Simulation summary

| formula | system | theory | remark | common logarithm of the fraction of sites occupied by the intact molecule at equilibrium at 250 °C, disregarding reactions |
|---|---|---|---|---|
| a-SiO2 slab with 4.1 surface OH per nm² | (cyclopentadienyl)tris(dimethylamido)hafnium adsorbed on a full inhibitor layer of butanoic acid (bound by nPrCOOH + OH* → C4H7O2* + H2O; 3.4 per nm²), in-plane cell area 1.45 nm², pressure of the gas 10 Pa | transition-state theory on HSE06-D3(BJ)//r2SCAN+rVV10 | not checked against measurements; one patch of a glass that a learned potential made; the slab has a lower form; with estimated vibrations | -7.5 |
| bare TiN(100) surface | bis(cyclopentadienyl)ruthenium adsorbed on a full inhibitor layer of butanethiol (bound by BuSH → C4H9S* + ½ H2; 5.6 per nm²), in-plane cell area 1.78 nm², pressure of the gas 10 Pa | transition-state theory on rev-vdW-DF2//r2SCAN+rVV10 | not checked against measurements; the reference layer relaxed to a lower form; with estimated vibrations | -9.4 |
| a-HfO2 slab with 6.7 surface OH per nm² | AsH3 adsorbed, in-plane cell area 1.19 nm², pressure of the gas 10 Pa | transition-state theory on optB88-vdW//r2SCAN+rVV10 | not checked against measurements; one patch of a glass that a learned potential made | -6.2 |
| w-CoO(0001) with a bridging OH density of 5.7 × 10¹⁴ cm⁻² (Co native oxide model) | HfCl4 adsorbed on a full inhibitor layer of acetylacetone (enol) (bound by Hacac + OH* → C5H7O2* + H2O; 2.8 per nm²), less one molecule per cell,, in-plane cell area 1.40 nm², pressure of the gas 10 Pa | transition-state theory on HSE06-D3(BJ)//r2SCAN+rVV10 | not checked against measurements; with estimated vibrations | 0.0 |